Calculated properties

triclinic Ag2CdGeSe4 (P1, triclinic) / PBEsol / energy relative to the I-4 order: 9.231 meV/atom